vdW-DF3-opt1 run on Au3PSe4 (space group I-42m) (remark: without LO-TO splitting) finished: highest zone-center phonon = 309 cm-1